First-principles data

| compound | space group | theory | remark | piezoelectric coefficient e14 [C m⁻²] | piezoelectric coefficient e15 [C m⁻²] | piezoelectric coefficient e31 [C m⁻²] | piezoelectric coefficient e33 [C m⁻²] |
|---|---|---|---|---|---|---|---|
| InFeLa₃S₇ | #173 | r²SCAN and HSE06 | signs depend on the cell's orientation | -0.06 | 0.05 | 0.05 | -1.26 |